When a substitutional Zr impurity at the Al site (ZrAl) in 2H-AlN (charge state -1, 2 unpaired electrons, free-carrier scattering neglected, defect concentration 1 × 10²⁰ cm⁻³) is calculated with HSE06 (partly with r²SCAN force constants) + T-matrix and Boltzmann transport (remark: the same calculation in r2SCAN missed its lab check on dopants that give free carriers; the defect's scattering is probably a little low; leaves out scattering by the defect's spin or reorientation; from a small supercell, whose images affect the defect strongly), the average phonon-defect scattering rate at 2 THz is 2.3 ns⁻¹, the average phonon-defect scattering rate at 3 THz is 30 ns⁻¹, the average phonon-defect scattering rate at 4 THz is 440 ns⁻¹, the average phonon-defect scattering rate at 6 THz is 200 ns⁻¹, the average phonon-defect scattering rate at 8 THz is 140 ns⁻¹ and the average phonon-defect scattering rate at 12 THz is 150 ns⁻¹.